Cu$_{3}$Ag$_{3}$Cs$_{2}$Ge$_{8}$Si$_{6}$S$_{24}$ (#146), $\mathrm{V_{Ge}}$[0]
functional: r2SCAN+rVV10
vacancy-induced change in total magnetic moment: 2 μB

Sc$_{2}$BaSe$_{4}$ (#62), $\mathrm{V_{Se}}$[0]
functional: r²SCAN
vacancy-induced change in total magnetic moment: 1.09 μB

Y$_{2}$Ge$_{2}$O$_{7}$ (yttrium pyrogermanate) (#12), $\mathrm{V_{O}}$[0]
functional: r²SCAN
vacancy-induced change in total magnetic moment: 0.00 μB

TaRaO$_{3}$ (#221), $\mathrm{V_{O}}$[0]
functional: r²SCAN
vacancy-induced change in total magnetic moment: 0.00 μB

Mo$_{3}$Hf$_{13}$N$_{16}$ (#156), $\mathrm{V_{N}}$[0]
functional: r²SCAN
vacancy-induced change in total magnetic moment: 0.00 μB

Pt$_{11}$Ge$_{6}$ (#38), $\mathrm{V_{Pt}}$[0]
functional: r²SCAN
vacancy-induced change in total magnetic moment: 0.00 μB

Pd$_{17}$Ca$_{3}$Sr$_{4}$ (#215), $\mathrm{V_{Pd}}$[0]
functional: r²SCAN
vacancy-induced change in total magnetic moment: 0.00 μB

Ag3In4O8 (R-3m), neutral O vacancy
functional: r²SCAN
vacancy-induced change in total magnetic moment: 0.00 μB